At the r²SCAN+D3(BJ)-ATM level, a neutral vacancy on the selenium sublattice (site 4 of 4) in AsIn3Se4Zn (space group P1) (36-site supercell) shows a calculated maximum gap around the Fermi energy of 1.533 eV and a calculated electronic gap between occupied and empty levels of 1.533 eV. According to r2SCAN, Fe substituting for Pd (site 2 of 3) in RhPd3Te6 (space group R3) (1 in 12) (remark: doubtful) has a DOS within ~0.4 eV of EF of 0.482 states/eV per atom. According to r²SCAN+D3(BJ), S4Te2W3 (space group Cm) has a volume of 20.5 Å³ per atom. According to PBEsol, a vanadium substitutional on ruthenium in B2 RuSi (site fraction 1/16) has a DOS within ~0.4 eV of EF of 0.339 states/eV per atom. At the r²SCAN+rVV10 level, the (100) surface of Ba2LaRh (space group P4/nmm) (12.3 Å film) shows an electron work function of 2.44 eV. According to PBEsol, I substituting for Se (next to 4 Cd) in Cd2ZnS2Se (space group R3) (1 in 4) has an energy of substitution of 1.18 eV. At the BEEF-vdW level, a lead substitutional on antimony (5-fold site) in La2Rh4Sb3Zr (space group P-4m2) (site fraction 1/9) shows a DOS within ~0.4 eV of EF of 0.753 states/eV per atom. At the HSE06 level, NiS4V2 (space group P-1) shows a DOS within ~0.4 eV of EF of 0.294 states/eV per atom. At the PBEsol level, CoFe7 (space group R-3m) shows a DOS within ~0.4 eV of EF of 0.862 states/eV per atom, an electron spin polarization in an energy window around EF of 22.83 % and a largest single-site spin moment (m_max) of 2.453 μ_B. At the HSE06 level, Co3Zn (space group P-6m2) (remark: doubtful: the cells may be in different spin or electronic states, so their differences needn't come from the stated change) shows a DOS within ~0.2 eV of EF of 0.403 states/eV per atom, an electron spin polarization in an energy window around EF of -43.39 % and a largest single-site spin moment (m_max) of 2.103 μ_B. According to HSE06, the (010) surface of Sc2RuGeSi (space group C2/m) (8.1 Å film) has a DOS within ~0.2 eV of EF of 0.630 states/eV per atom. At the LDA (VWN) level, a neutral Ag vacancy in Sc2PdAg (space group Fm-3m) (32-atom cell) shows a DOS within ~0.4 eV of EF of 0.917 states/eV per atom. At the PBEsol level, Ge3Nb4Ta(100) (space group I4/mcm) (film 10.1 angstroms in thickness) shows an electron work function of 4.36 eV. At the r2SCAN level, a neutral Al vacancy in Ti2Cu3Al (space group P63/mmc) (36-atom cell) shows an average outward displacement of the defect's nearest neighbors of -0.079 angstrom and a largest displacement of a host atom of 0.080 angstrom. According to r2SCAN, a neutral Ga interstitial in Ga2PSb (space group P1) (24-atom cell, from the pure elements) (remark: doubtful) has a formation enthalpy of 2.54 eV. According to MACE-MPA-0 (machine-learned potential), Ge6MoV2 (space group C222) has a G_VRH of 102.5 GPa, a Hill-averaged Young's modulus of 252.1 GPa, a polycrystalline Poisson's ratio ν (Hill average) of 0.230, a longitudinal wave velocity of the polycrystalline aggregate of 6.109 km s⁻¹, a shear sound speed (polycrystalline) of 3.620 km s⁻¹ and a ΘD (elastic) of 484.6 K. According to r²SCAN+rVV10, Al3FeLa3Si2(10-10) (space group P-62m) (film 12.2 angstroms in thickness) has an electron work function of 2.92 eV. According to PBEsol, CaLa2Zn (space group P4mm) has a ΘD (elastic) of 207.7 K. At the PBEsol level, CoRhTaZn(110) (space group F-43m) (film 4.2 angstroms in thickness) shows a γ_surf of 2.15 J/m^2. According to HSE06, Pb3S3Se2Sn2(100) (space group I4mm) (film 8.4 angstroms in thickness) has a calculated E_gap of 1.41 eV. According to r2SCAN, Cd3Hg3Se2Te4 (space group P1) has a lattice parameter a of 4.466 angstrom, a b-axis length of 7.752 angstrom and a c-axis lattice parameter of 11.11 angstrom. According to PBEsol, a (001)-oriented film of Ni4Pt5 (~8 Å slab cut parallel to {210} of the cubic parent structure, with Au occupying the outermost Ni sites) has an electron work function of 5.18 eV. At the r²SCAN+D3(BJ) level, Ta3Te2Se4 (space group Cm) shows a DOS within ~0.4 eV of EF of 0.352 states/eV per atom, a G_VRH of 25.58 GPa, a Hill-averaged Young's modulus of 62.69 GPa, a mixing energy relative to TaTe2 and TaSe2 in the C2/m structure of 9.741 meV per atom and a polycrystalline Poisson's ratio ν (Hill average) of 0.225. According to HSE06, Al2CoNi2(001) (space group I4/mmm) (film 7.2 angstroms in thickness) has a calculated E_gap of 0.00 eV.